cubic diamond (carbon), substitutional strontium dopant (Sr_C) by DFT-HSE06 (remark: this charge state isn't settled) => nearest-neighbour Sr–C distance, charge state +2 2.03 Å, Δr(Sr) from the lattice site, q = +2 0.08 Å, nearest-neighbour Sr–C distance, charge state +1 2.00 Å, Δr(Sr) from the lattice site, q = +1 0.12 Å, nearest-neighbour Sr–C distance, charge state 0 1.98 Å, Δr(Sr) from the lattice site, q = 0 0.24 Å